Calculated properties

a-SiO2 with an OH site density of 4.1 sites/nm², tetrakis(dimethylamido)hafnium adsorbed on a full inhibitor layer of CF3COOH (bound by CF3COOH + OH* → C2O2F3* + H2O; 3.4 per nm²), less one molecule per cell,, simulation cell cross-section 1.45 nm²; transition-state theory on optB88-vdW//r²SCAN+rVV10 (remark: not checked against measurements; one patch of a glass that a learned potential made; the slab has a lower form; with estimated vibrations); log10 k_des (k_des in s⁻¹) for desorption of the intact molecule at 150 °C 8.6; log10 k_des (k_des in s⁻¹) for desorption of the intact molecule at 250 °C 10.6; log10 k_des (k_des in s⁻¹) for desorption of the intact molecule at 350 °C 11.9
a-Al2O3 with an OH site density of 7.2 sites/nm², bis(ethylbenzene)molybdenum adsorbed on a full inhibitor layer of acetic acid (bound by AcOH + OH* → C2H3O2* + H2O; 5.4 per nm²), less one molecule per cell,, simulation cell cross-section 1.11 nm²; transition-state theory on HSE06-D3(BJ)//r²SCAN+rVV10 (remark: not checked against measurements; one patch of a glass that a learned potential made; the reference layer relaxed to a lower form; the slab has a lower form; with estimated vibrations); log10 k_des (k_des in s⁻¹) for desorption of the intact molecule at 150 °C 11.2; log10 k_des (k_des in s⁻¹) for desorption of the intact molecule at 250 °C 12.6
clean W(110), bis(tert-butylimido)bis(dimethylamido)molybdenum adsorbed on a full inhibitor layer of ethanol (bound by EtOH → C2H5O* + ½ H2; 6.7 per nm²), less one molecule per cell,, simulation cell cross-section 1.48 nm²; transition-state theory on rev-vdW-DF2//r²SCAN+rVV10 (remark: not checked against measurements; the reference layer relaxed to a lower form; with estimated vibrations); log10 k_des (k_des in s⁻¹) for desorption of the intact molecule at 150 °C 12.7
AlN(0001) with a mixed 3:1 NH2:NH3 termination, one group on every top Al atom, MoO2Br2 adsorbed, simulation cell cross-section 1.00 nm²; transition-state theory on optB88-vdW//r²SCAN+rVV10 (remark: not checked against measurements; includes a surface proton's move; the polar slab has an unscreened field); log10 k_des (k_des in s⁻¹) for desorption of the intact molecule at 150 °C 12.1
amorphous HfO2 with 6.7 OH per nm², (cyclopentadienyl)tris(dimethylamido)hafnium adsorbed on a full inhibitor layer of pivalic acid (bound by tBuCOOH + OH* → C5H9O2* + H2O; 3.3 per nm²), 1.19 nm² cell; transition-state theory on r²SCAN+rVV10 (remark: not checked against measurements; one patch of a glass that a learned potential made; with estimated vibrations); log10 k_des (k_des in s⁻¹) for desorption of the intact molecule at 150 °C 12.5
silicon (100)-(2×1) surface in which every dimer carries one OH group and one hydrogen atom (OH always on the same side of the row), Mo(CO)6 adsorbed, simulation cell cross-section 1.18 nm²; transition-state theory on HSE06-D3(BJ)//r²SCAN+rVV10 (remark: not checked against measurements); log10 k_des (k_des in s⁻¹) for desorption of the intact molecule at 150 °C 11.4; log10 k_des (k_des in s⁻¹) for desorption of the intact molecule at 250 °C 12.5
bare (100) face of TiN, MoO2Cl2 adsorbed on a full inhibitor layer of 1-hexyne (bound by BuCCH → C6H9* + ½ H2; 5.6 per nm²), simulation cell cross-section 1.78 nm²; transition-state theory on r²SCAN+rVV10 (remark: not checked against measurements; with estimated vibrations); log10 k_des (k_des in s⁻¹) for desorption of the intact molecule at 250 °C 12.8
β-Si3N4(0001) with 6.0 OH and 6.0 NH per nm², H2 adsorbed on a full inhibitor layer of bis(dimethylamino)dimethylsilane (bound by SiMe2(NMe2)2 + H* → SiC4H12N* + C2H7N; 2.0 per nm²), 1.50 nm² cell; transition-state theory on HSE06-D3(BJ)//r²SCAN+rVV10 (remark: r2SCAN+rVV10 missed its lab check on layers' densities and losses; the slab has a lower form); log10 k_des (k_des in s⁻¹) for desorption of the intact molecule at 150 °C 11.4; log10 k_des (k_des in s⁻¹) for desorption of the intact molecule at 250 °C 11.3; log10 k_des (k_des in s⁻¹) for desorption of the intact molecule at 350 °C 11.2; log10 k_des (k_des in s⁻¹) for desorption of the intact molecule at 450 °C 11.1
bare Cu(111), HfCl4 adsorbed on a full inhibitor layer of butylphosphonic acid (bound by BuPO3H2 → PC4H10O3* + ½ H2; 5.4 per nm²), less one molecule per cell,, 1.48 nm² cell; transition-state theory on optB88-vdW//r²SCAN+rVV10 (remark: not checked against measurements; the adsorbed precursor has a lower state, perhaps behind a barrier; the reference layer relaxed to a lower form; with estimated vibrations); log10 k_des (k_des in s⁻¹) for desorption of the intact molecule at 150 °C 12.9
clean Mo(110), bis(tert-butylimido)bis(dimethylamido)molybdenum adsorbed on a full inhibitor layer of butanal (bound by butanal → C4H7O* + ½ H2; 5.9 per nm²), less one molecule per cell,, simulation cell cross-section 1.54 nm²; transition-state theory on optB88-vdW//r²SCAN+rVV10 (remark: not checked against measurements; with estimated vibrations); log10 k_des (k_des in s⁻¹) for desorption of the intact molecule at 150 °C 8.9; log10 k_des (k_des in s⁻¹) for desorption of the intact molecule at 250 °C 11.0; log10 k_des (k_des in s⁻¹) for desorption of the intact molecule at 350 °C 12.4
bare Ru(0001), (cyclopentadienyl)tris(dimethylamido)hafnium adsorbed on a full inhibitor layer of butylphosphonic acid (bound by BuPO3H2 → PC4H10O3* + ½ H2; 5.7 per nm²), less one molecule per cell,, 1.57 nm² cell; transition-state theory on r²SCAN+rVV10 (remark: not checked against measurements; the reference layer relaxed to a lower form; with estimated vibrations); log10 k_des (k_des in s⁻¹) for desorption of the intact molecule at 150 °C 12.9
Si0.5Ge0.5(100)-(2×1), with one H on each dimer atom, BCl3 adsorbed, 1.22 nm² cell; transition-state theory on ωB97M-V//r²SCAN+rVV10 (remark: not checked against measurements; one random arrangement of the alloy); log10 k_des (k_des in s⁻¹) for desorption of the intact molecule at 150 °C 12.4; log10 k_des (k_des in s⁻¹) for desorption of the intact molecule at 250 °C 13.0